r2SCAN+rVV10 predicts that In0.61Ga0.32Zn0.07O1.465 glass (remark: a learned potential made the glass; this method failed its lab check; its conductivities tend to be low) has a thermal conductivity (Allen-Feldman, 100 K) of 0.442 W/(m K), a thermal conductivity (Allen-Feldman, 150 K) of 0.578 W/(m K), a thermal conductivity (Allen-Feldman, 200 K) of 0.671 W/(m K), a thermal conductivity (Allen-Feldman, 250 K) of 0.733 W/(m K), a thermal conductivity (Allen-Feldman, 400 K) of 0.829 W/(m K) and a thermal conductivity (Allen-Feldman, 500 K) of 0.857 W/(m K).

r2SCAN+rVV10 gives amorphous Si41B29Ca16Y14 oxide (remark: a learned potential made the glass; this method failed its lab check; its conductivities tend to be low) a thermal conductivity (Allen-Feldman, 600 K) of 0.837 W/(m K).

r2SCAN+rVV10 predicts that In2O3-SnO2-ZnO-GeO2 glass (molar ratio 34.2:38.9:16.1:10.7) (remark: a learned potential made the glass; this method failed its lab check; its conductivities tend to be low) has a thermal conductivity (Allen-Feldman, 100 K) of 0.432 W/(m K), a thermal conductivity (Allen-Feldman, 150 K) of 0.567 W/(m K), a thermal conductivity (Allen-Feldman, 200 K) of 0.659 W/(m K), a thermal conductivity (Allen-Feldman, 250 K) of 0.722 W/(m K), a thermal conductivity (Allen-Feldman, 400 K) of 0.819 W/(m K) and a thermal conductivity (Allen-Feldman, 500 K) of 0.848 W/(m K).

r2SCAN+rVV10 gives amorphous Si21Te79 (remark: a learned potential made the glass; this method failed its lab check; its conductivities tend to be low) a thermal conductivity (Allen-Feldman, 600 K) of 0.116 W/(m K).

r2SCAN+rVV10 predicts that Se39Sb31Ge23P7 glass (remark: a learned potential made the glass; this method failed its lab check; its conductivities tend to be low) has a thermal conductivity (Allen-Feldman, 100 K) of 0.160 W/(m K), a thermal conductivity (Allen-Feldman, 150 K) of 0.169 W/(m K), a thermal conductivity (Allen-Feldman, 200 K) of 0.173 W/(m K), a thermal conductivity (Allen-Feldman, 250 K) of 0.175 W/(m K), a thermal conductivity (Allen-Feldman, 400 K) of 0.177 W/(m K) and a thermal conductivity (Allen-Feldman, 500 K) of 0.177 W/(m K).

r2SCAN+rVV10 gives C0.53H0.47 glass (mass density 1.947 g cm⁻³) (remark: a learned potential made the glass; the glass is under strong stress; this method failed its lab check; its conductivities tend to be low) a thermal conductivity (Allen-Feldman, 600 K) of 1.53 W/(m K).

r2SCAN+rVV10 gives C0.65H0.35 glass (mass density 1.858 g cm⁻³) (remark: a learned potential made the glass; this method failed its lab check; its conductivities tend to be low) a thermal conductivity (Allen-Feldman, 600 K) of 1.48 W/(m K).

r2SCAN+rVV10 predicts that SiO2-Li2O-SrO glass (molar ratio 57.1:14.3:28.6) (remark: a learned potential made the glass; this method failed its lab check; its conductivities tend to be low) has a thermal conductivity (Allen-Feldman, 600 K) of 0.822 W/(m K).

r2SCAN+rVV10 predicts that amorphous C63Si21N16 at 2.196 g/cm³ (remark: a learned potential made the glass; this method failed its lab check; its conductivities tend to be low) has a thermal conductivity (Allen-Feldman, 600 K) of 1.52 W/(m K).

r2SCAN+rVV10 predicts that Al2O3-TiO2 glass (molar ratio 43.9:56.1) (remark: a learned potential made the glass; this method failed its lab check; its conductivities tend to be low) has a thermal conductivity (Allen-Feldman, 600 K) of 1.72 W/(m K).

r2SCAN+rVV10 predicts that (SiO2)0.554(CaO)0.446 glass (remark: a learned potential made the glass; this method failed its lab check; its conductivities tend to be low) has a thermal conductivity (Allen-Feldman, 600 K) of 0.946 W/(m K).

r2SCAN+rVV10 gives Ga2O3-doped ZnO glass (11.7 mol% Ga2O3) (remark: a learned potential made the glass; this method failed its lab check; its conductivities tend to be low) a thermal conductivity (Allen-Feldman, 100 K) of 0.468 W/(m K), a thermal conductivity (Allen-Feldman, 150 K) of 0.585 W/(m K), a thermal conductivity (Allen-Feldman, 200 K) of 0.659 W/(m K), a thermal conductivity (Allen-Feldman, 250 K) of 0.709 W/(m K), a thermal conductivity (Allen-Feldman, 400 K) of 0.784 W/(m K) and a thermal conductivity (Allen-Feldman, 500 K) of 0.806 W/(m K).

r2SCAN+rVV10 gives ZrO2-TiO2-SrO-SiO2 glass (molar ratio 29:28:23:20) (remark: a learned potential made the glass; this method failed its lab check; its conductivities tend to be low) a thermal conductivity (Allen-Feldman, 100 K) of 0.409 W/(m K), a thermal conductivity (Allen-Feldman, 150 K) of 0.556 W/(m K), a thermal conductivity (Allen-Feldman, 200 K) of 0.661 W/(m K), a thermal conductivity (Allen-Feldman, 250 K) of 0.735 W/(m K), a thermal conductivity (Allen-Feldman, 400 K) of 0.858 W/(m K) and a thermal conductivity (Allen-Feldman, 500 K) of 0.897 W/(m K).

r2SCAN+rVV10 predicts that ZrO2-Al2O3 glass (molar ratio 82.4:17.6) (remark: a learned potential made the glass; this method failed its lab check; its conductivities tend to be low) has a thermal conductivity (Allen-Feldman, 600 K) of 1.26 W/(m K).

r2SCAN+rVV10 gives Al25Hf12.5O62.5 glass (remark: a learned potential made the glass; this method failed its lab check; its conductivities tend to be low) a thermal conductivity (Allen-Feldman, 100 K) of 0.392 W/(m K), a thermal conductivity (Allen-Feldman, 150 K) of 0.602 W/(m K), a thermal conductivity (Allen-Feldman, 200 K) of 0.771 W/(m K), a thermal conductivity (Allen-Feldman, 250 K) of 0.900 W/(m K), a thermal conductivity (Allen-Feldman, 400 K) of 1.12 W/(m K) and a thermal conductivity (Allen-Feldman, 500 K) of 1.19 W/(m K).

r2SCAN+rVV10 predicts that As44Se30Sb17Si9 glass (remark: a learned potential made the glass; this method failed its lab check; its conductivities tend to be low) has a thermal conductivity (Allen-Feldman, 600 K) of 0.150 W/(m K).